{"formula": "[Pt(SO4)(OH)2(H2O)3](aq)", "case": "octahedral, singlet, ligand bound by 1 sulfuryl O; ligand, in any protonation state: sulfate", "xc": "ωB97M-V/SMD//B3LYP-D4 with no outer waters", "intrinsic atomic orbital partial charge on platinum [e]": 1.73, "intrinsic atomic orbital (IAO) charge of the SO4 ligand [e]": -1.38, "⟨q_IAO⟩ of the OH ligands [e]": -0.45, "⟨q_IAO⟩ of the H₂O ligands [e]": 0.18, "partial charge on the most positive H atom from intrinsic atomic orbital analysis [e]": 0.463}